Simulation summary

- the gas-phase reaction Li(dmae) → Li + dmae, dmae: 2-dimethylaminoethoxo: a collision-limit estimate on ωB97M(2)//PBE0-D3(BJ) (remark: not checked against measurements) log10 k_∞ (s⁻¹), upper bound, 200 °C -28.3, log10 k_∞ (s⁻¹), upper bound, 300 °C -20.4, log10 k_∞ (s⁻¹), upper bound, 400 °C -14.8
- silylated SiO2 (α-cristobalite, (101) face) with 2.4 –OSi(CH₃)₃ and 2.4 residual OH per nm², Xe atom (no bond to the surface) of reacted XeF2 (split into Xe (with no bond to the surface), F (on Si) and CH3F (with CH3 from the slab, with no bond to the surface)), areal coverage of 0.61 per square nanometer: r2SCAN ΔSCF on r2SCAN+rVV10 geometries (remark: its lab check passed, but had no case like this; one of several forms of this termination; other products may be lower) Xe 3d5/2 binding energy (referenced to the vacuum level of the adsorbate-free surface, calibrated to one measured line) 675.20 eV
- gaseous TaH3Cp2, 10 Pa in 100 Pa of N2: unimolecular rate theory on PBE0-D3(BJ) (remark: the same calculation in ωB97M-V missed its lab check on main-group rates; the fastest channel needs a change of spin, so may be far slower) log10 of the upper limit to the total single-step unimolecular decomposition rate in s⁻¹ at 100 °C -0.2, log10 of the upper limit to the total single-step unimolecular decomposition rate in s⁻¹ at 200 °C 3.6, log10 of the upper limit to the total single-step unimolecular decomposition rate in s⁻¹ at 300 °C 5.7, log10 of the upper limit to the total single-step unimolecular decomposition rate in s⁻¹ at 400 °C 6.4, lower bound on the temperature at which the total one-step unimolecular decomposition rate reaches 0.01 s⁻¹ 65 °C
- NbRh (Pmma), r2SCAN structure, axes b < c < a: LAK G/A (ballistic) across (001) 0.892 ×10¹⁵ S/m², G/A (ballistic) across (100) 0.678 ×10¹⁵ S/m², G/A (ballistic) across (010) 0.962 ×10¹⁵ S/m², G/A (ballistic) across (110) 0.969 ×10¹⁵ S/m², G/A (ballistic) across (101) 0.881 ×10¹⁵ S/m², G/A (ballistic) across (011) 1.02 ×10¹⁵ S/m²
- bare W(110), bis(cyclopentadienyl)dihydridomolybdenum adsorbed on a full inhibitor layer of bis(dimethylamino)dimethylsilane (bound by SiMe2(NMe2)2 → SiC4H12N* + C2H6N*; 1.3 per nm²), 1.48 nm² cell: optB88-vdW//r2SCAN+rVV10 (remark: not checked against measurements) molecular adsorption energy (negative if bound) -0.82 eV
- gas-phase dissociation MgCp(SH)⁻ → MgCp + SH⁻: ωB97M-V//ωB97X-D3(BJ) (remark: not checked against measurements) reaction energy for dissociation at 0 K 1.64 eV
- amorphous Si3N4 with 4.3 NH2 and 4.3 NH per 100 Å² of surface, RuO4 adsorbed on a full inhibitor layer of benzenethiol (bound by PhSH + NH2* → C6H5S* + NH3; 3.4 per nm²), less one molecule per cell,, cell footprint 1.16 nm², gas pressure set to 10 Pa: transition-state theory on HSE06-D3(BJ)//r2SCAN+rVV10 (remark: not checked against measurements; one patch of a glass that a learned potential made; the slab has a lower form; with estimated vibrations) log10(equilibrium coverage) of the molecularly adsorbed species at 250 °C, as a fraction of sites and with reactions neglected -6.9
- amorphous In-Ga-Zn-O (In:Ga:Zn = 1:1:2), Zn atom (bonded to 3 O and 1 H; to 5 O without the defect; 1.67 Å from the defect) at an O vacancy holding one H (charge +1; as H on metal; the missing O was bonded to 1 Ga and 2 Zn; nearest metals Zn at 1.7 Å, Zn at 1.8 Å, Ga at 2.6 Å, Zn at 3.1 Å and Ga at 3.2 Å): r2SCAN (remark: such values missed their lab check; a learned potential made the glass) ⁶⁷Zn NMR quadrupolar coupling parameter C_Q 15.3 MHz, EFG asymmetry parameter η 0.31
- the hcp Ru(0001) / fcc Ir(111) junction, the lowest in energy of 3 small samples, listed from the bottom up, strained by up to 0.3%, close-packed rows parallel, with about 50% of the atoms exchanged at random between the two interfacial planes: PBEsol (remark: the same calculation in r2SCAN missed its lab check; the mixing is imposed, and needn't be stable) work of adhesion between Ru (bottom) and Ir (top), including the demixing energy 6.02 J/m2
- amorphous InGaZnO4 generated with a cooling rate of 270 K/ps, In atom (neighbours O at 2.10, 2.11, 2.12 and 2.27 Å; nearest metal In at 2.92 Å; 1.49 Å from the defect) at an O vacancy (charge +1; the missing O was bonded to 3 In and 1 Ga; nearest metals In at 1.5 Å, In at 2.1 Å, In at 2.4 Å, Ga at 2.8 Å and In at 3.6 Å): HSE06 on r2SCAN geometries (remark: a learned potential made the glass; this form is never the stable one in HSE06) integrated s spin density within the atom's PAW sphere 0.041 electrons, p component of the local spin magnetization in the PAW sphere 0.017 electrons, d-orbital spin population in the atom's PAW sphere 0.008 electrons
- bare TiN film surface, (100) orientation, reaction BH3 → BH2* + H* (dissociative adsorption), 1.16 nm² surface cell: r2SCAN+rVV10 (remark: this method missed its lab check on barriers) energy barrier measured from the adsorbed state 1.56 eV, E_TS relative to separated reactants -0.97 eV, backward reaction barrier 0.41 eV
- isolated neutral Ga–Cs atom pair, spin-polarized (unrestricted), lowest state found: scalar-relativistic r2SCAN S² expectation value at an internuclear distance of 0.7 Å 2.15, S² expectation value at an internuclear distance of 0.8 Å 2.03, S² expectation value at an internuclear distance of 0.9 Å 2.02, S² expectation value at an internuclear distance of 1 Å 2.02, S² expectation value at an internuclear distance of 1.1 Å 2.02, S² expectation value at an internuclear distance of 1.2 Å 2.02